HSE06-D3(BJ)//r2SCAN+rVV10 run on SrF2(111) facet, reaction Sr(OiPr)* + F* → Sr vacancy + SrF(OiPr)(g) at a top Sr atom (originally bonded to 7 F), cell area 1.29 nm² (remark: not checked against measurements) finished: ΔE_des of the etch product = 6.74 eV
PBE0-D3(BJ)//ωB97X-D3(BJ) run on gas-phase oxygen transfer Ir(EtCp)(CO) + N2O → IrO(EtCp)(CO) + N2 (remark: the same calculation in ωB97M-V missed its lab check on activation energies; strong spin-orbit coupling is left out; a far lower saddle may exist) finished: enthalpy of the singlet transition state for step 1 of 2 relative to the separated reactants at 298 K = -33.8 kJ/mol
r2SCAN+rVV10 run on Be-substituted wurtzite CaO (4 Be replacing Ca, 16 formula units), single quasi-random supercell, zero stress (remark: not checked against measurements; the wurtzite cell is probably only metastable; the wurtzite cell's phonons weren't tested) finished: polymorph energy relative to rock salt = 101.9 meV per formula unit
DD-r2SCAN run on wurtzite AlN (P63mc, hexagonal), Mg_Al–v_Al, overall spin moment 2 μB when the defect charge is 0, 3 μB when it is -1 (remark: the spin is unsure; may be a broken-symmetry spin state; such values missed their lab check) finished: classical (Franck-Condon) emission energy for radiative electron capture at charge 0 = 3.96 eV, E_abs for electron photoemission to the conduction band from q = -1 (vertical) = 5.23 eV, Eem for hole capture at q = -1 (vertical, if radiative) = 1.42 eV, vertical valence-band-to-defect transition energy, initial charge 0 = 2.69 eV
HSE06 on r2SCAN geometries run on amorphous In-Zn oxide (In:Zn = 1:2), In atom (bonded to 5 O; 3.40 Å from the defect) at interstitial H (charge -1; as H on metal; nearest metals Zn at 1.6 Å, Zn at 1.8 Å, Zn at 2.5 Å, In at 2.9 Å and Zn at 3.3 Å) (remark: such values missed their lab check, which had only other elements; a learned potential made the glass; usually not the lowest form at this charge) finished: indium-115 quadrupolar coupling C_Q = 121 MHz
ωB97M-V/C-PCM//B3LYP-D4 run on aqueous cleavage of the Si-O bond of Si(OH)3-OB(OH)3⁻ (a cluster model of borosilicate glass) by HF with HCl, 3 additional explicit water molecules, 1 M preassociated etchant, associative pathway (remark: this method missed its lab check) finished: ΔG‡ at 25 °C (maximum rise in G from the reactants or any prior minimum) = 38.2 kJ/mol, base-10 logarithm of the per-bond Eyring rate in s⁻¹ at 25 °C and a pre-associated etchant concentration of 1 mol L⁻¹ = 6.1
harmonic transition-state theory on RPBE//rev-vdW-DF2 run on the reaction MoO2Br2* → MoOBr2* + O* on Mo(321) precovered with 7.2 CO per nm², 1.11 nm² cell (remark: the layer rearranges into a higher form than its reference, and a lower one may exist; may be too fast, as any rise to the separated fragments isn't counted) finished: log10 of the reactive sticking probability at 300 °C, assuming no blocking by the layer = 0.0
DFT-r2SCAN run on a-In-Ga-O (cation ratio In:Ga = 1:2), O atom (bonded to 1 In and 2 Ga at 1.84 to 2.21 Å), defect-free quenched configuration #5 (remark: such values missed their lab check; a learned potential made the glass) finished: ¹⁷O quadrupolar coupling constant C_Q = 6.14 MHz, ηQ = 0.36
PW6B95-D3(BJ)//ωB97X-D3(BJ) run on gas-phase abstraction reaction between Rh(Me-amd)(CO)2 and NH2 producing Rh(CH3NC(CH2)NCH3)(CO)2 plus NH3, Me-amd: N,N'-dimethylacetamidinate (remark: the same calculation in ωB97M-V missed its lab check on activation energies) finished: doublet TS enthalpy relative to isolated reactants (T = 298 K) = 19.6 kJ/mol
transition-state theory on r2SCAN on r2SCAN+rVV10 geometries run on non-crystalline ZnSnO3, one H2 molecule (remark: not checked against measurements; a learned potential made the glass; for the intact gas, which may also react with the glass; uncertain by an order of magnitude or more; a real film may be far more permeable; in some cells one of the path's saddles is unconfirmed, so the barrier may be too low, or a lower path may be missing, or the gas reacts beyond the saddle, or the energy may include a settling of the glass) finished: log10 permeability in mol/(m s Pa) at 25 °C (dilute-gas limit, median of 3 cells) = -46.3, log10 permeability in mol/(m s Pa) at 200 °C (dilute-gas limit, median of 3 cells) = -34.3, log10 permeability in mol/(m s Pa) at 400 °C (dilute-gas limit, median of 3 cells) = -28.2
DD-r2SCAN run on β-Si3N4 (P63/m, hexagonal), Hf_Si–v_N, at the N site with 3 Si neighbors (average distance 1.74 Å), spin moment 0 μB in the -1 charge state and 1 μB in the -2 charge state, with the -1 charge state in a metastable structure (remark: such values missed their lab check) finished: structural relaxation energy of the q = -1 state from the atomic positions of the q = -2 state = 0.69 eV, Huang–Rhys S of the final charge state -1 after a vertical transition at the geometry of charge state -2 = 13, effective mode energy in charge state -1, one-dimensional -1/-2 configuration coordinate = 42 meV, structural relaxation energy of the q = -2 state from the atomic positions of the q = -1 state = 0.67 eV, Huang–Rhys S of the final charge state -2 after a vertical transition at the geometry of charge state -1 = 13, effective mode energy in charge state -2, one-dimensional -1/-2 configuration coordinate = 41 meV
DFT-HSE06 run on interstitial H near the interface of Al2O3 on Si(001), 0.8 Å into the Si from interface 1, the upper (001) face of Si against Al2O3, bonded to 1 O at charge +1, bonded to 1 Si at charge -1 (remark: one site in one model; one charge is only metastable; its depth differs with its charge; this method missed its lab check; includes rebonding) finished: vertical trap level ET − EV(Si) for charge 0 → +1 = 0.73 eV, Franck-Condon relaxation energy in charge state +1 after the vertical transition from 0 = 1.03 eV, ΔQ (+1/0) = 10.3 amu^½ Å
DFT-r2SCAN run on oxygen vacancy (V_O) in amorphous tin zinc oxide with Sn:Zn = 1:2, averaged over sites (remark: a learned potential made the glass; probably too shallow; leaves out levels buried in the valence band, so may be too shallow; some of its traps are shallow in r2SCAN, and may ionise in a larger cell) finished: position of the filled Kohn-Sham defect state relative to the CBM, q = 0 = -0.70 eV
TASK on r2SCAN geometries run on GaAlAs2 (P-4m2) with Mg on 12.5% of the Al sites (1.4×10²¹ cm⁻³), ordered alloy, periodic array of neutral dopants, at the undoped r2SCAN lattice, no spin-orbit coupling (remark: not checked against measurements) finished: cell volume times rms matrix element of the dopant potential between valence states separated by 0.78 Å⁻¹ and lying 0.23 eV from the band edge = 68 eV Å³
optB88-vdW//rev-vdW-DF2 run on elementary step CH3CCH2* + * → CH3CCH* + H* on Ni2Al3(10-11) with Al termination (remark: the same calculation in rev-vdW-DF2 missed its lab check) finished: activation barrier relative to the adsorbed reactant = 0.53 eV
r2SCAN+rVV10 run on tetragonal P42/nmc Hf0.5Zr0.5O2 co-doped with Al on 6.25% of cation sites and F on 3.12% of anion sites, relaxed lattice parameters and positions (zero stress), one Hf15Zr15Al2O62F2 SQS, no configurational averaging finished: mean Al charge state from Bader partitioning, positive for electron loss = 2.60 e, mean Hf charge state from Bader partitioning, positive for electron loss = 2.74 e, mean Zr charge state from Bader partitioning, positive for electron loss = 2.69 e, mean O charge state from Bader partitioning, positive for electron loss = -1.37 e, mean F charge state from Bader partitioning, positive for electron loss = -0.84 e
HSE06 (partly with r2SCAN force constants) + T-matrix and Boltzmann transport run on 4H-SiC, Mn_Si center, 4H, Si(k) site, charge state -1, 4 unpaired electrons, free-carrier scattering neglected, directionally averaged (remark: the same calculation in r2SCAN missed its lab check on dopants that give free carriers; the defect's scattering is probably a little low; leaves out scattering by the defect's spin or reorientation; rough, as its electronic state depends on the k-points) finished: kL (300 K, defect conc. 1e17 cm⁻³) = 469 W/m-K, κph (T = 300 K, n_def = 1 × 10¹⁸ cm⁻³) = 448 W/m-K, phononic thermal conductivity at 300 K with 1 × 10¹⁹ defects per cubic centimetre = 345 W/m-K, lattice thermal conductivity (LTC) with 1 × 10^20 defects/cm^3 at T = 300 K = 179 W/m-K
DFT-r2SCAN run on a-In-Ga-O (cation ratio In:Ga = 1:5), O atom (neighbours Ga at 1.84 Å (which has 5 O), Ga at 1.96 Å (5 O), Ga at 1.98 Å (5 O), Ga at 2.21 Å (5 O)), defect-free quenched configuration #8 (remark: not checked against measurements; a learned potential made the glass) finished: initial-state O 1s core-level shift (CLS) from the mean O binding energy in the defect-free film = -0.04 eV
rev-vdW-DF2 run on bare Au(111), ordered monolayer of the thiol C6H5F9S (R-SH → RS* + ½ H2, R = 1H,1H,2H,2H-perfluorohexyl), 2.75 molecules per nm², 1 per cell (remark: this kind of calculation missed its lab check; without the metal adatoms that real thiolates bind; without the herringbone reconstruction) finished: SAM thickness (uncoated surface's top atom to molecules' top atom, H atoms excluded) = 7.8 angstrom
RPBE//rev-vdW-DF2 run on SiH3CH3* scission to SiH2CH3* + H* over Ni-terminated δ-phase Ni2Si (100) (lattice axes b < a < c) carrying 2.9 preadsorbed CH2CHCH2 per nm², A = 1.05 nm² (remark: not checked against measurements; the layer rearranges into a higher form than its reference, and a lower one may exist) finished: ΔE of reaction with adsorbates at infinite separation = 0.04 eV
PBE0-D3(BJ)/SMD//B3LYP-D4 run on Si–Ge bond cleavage in Si(OH)3-GeH3 (SiGe cluster model) by HF2⁻ and NH4⁺ in aqueous solution, 3 additional explicit water molecules, 1 M preassociated etchant, associative pathway (remark: this method missed its lab check; the change with temperature is unreliable; ωB97M-V's barriers for Ge and SiGe are far above those from measured etch rates) finished: base-10 logarithm of the per-bond Eyring rate in s⁻¹ at 80 °C and a pre-associated etchant concentration of 1 mol L⁻¹ = 4.6
r2SCAN+rVV10 run on OH-functionalized amorphous SiO2 at 4.1 OH/nm², etch step (*O)3SiF + HBr(g) → (*O)2SiBrF + *OH (HBr breaking the Si-O back bond), at the Si atom initially bonded to one F (1.58 Å) and three O (1.60, 1.61, 1.63 Å), 1.63 Å bond cleaved, 1.45 nm² surface cell (remark: not checked against measurements; one patch of a glass that a learned potential made; one site of one small amorphous model; the reference surface relaxed to a lower form; the surface is metastable, as it has a lower form) finished: reactant adsorption energy (negative if bound) = -0.29 eV, ΔE (separated reactants → product) = -0.62 eV, energy of reaction from isolated reactants to product at the most favorable site sampled = -0.67 eV
RPBE on rescaled rev-vdW-DF2 geometries run on single S-for-Ti substitution 1.3 Å deep in the Si-terminated C49-TiSi2(021) slab, a < c < b setting, S displaced off-site (remark: the same calculation in rev-vdW-DF2 missed its lab check on pure metals; the real surface would probably be partly covered by its own adatoms; metastable, as the impurity lies lower away from the site; reference state: metastable, as a structure with a displaced host atom lies lower) finished: segregation energy relative to the equivalent site 4.5 Å below the surface (negative if this site is favored) = -1.88 eV
LAK on r2SCAN geometries run on amorphous In-Zn oxide (In:Zn = 1:3), O atom (bonded to 2 In and 1 Zn; 3.26 Å from the defect) at an O vacancy holding one H (charge -1; as H on metal; the missing O was bonded to 3 In and 1 Zn; nearest metals Zn at 1.8 Å, In at 1.9 Å, Zn at 2.0 Å, In at 2.8 Å and In at 3.7 Å) (remark: such values missed their lab check; a learned potential made the glass; it may ionize in a larger cell; metals trap two of the electrons, and in HSE06 such forms are almost never as stable as charge +1; includes a lasting rearrangement of the glass; the sign means little, as η is near 1) finished: ¹⁷O quadrupolar coupling constant C_Q = -2.44 MHz